Simulation summary

| compound | symmetry | system | functional | remark | magnetization M [Bohr magnetons per atom] |
|---|---|---|---|---|---|
| vanadium diselenide (VSe2) | P-3m1, trigonal | - | LDA | not the ground state | 0.00 |
| Li2Ni3SbO8 | R-3m, rhombohedral | +3% (0001) biaxial strain | GGA-PBEsol | - | 0.21 |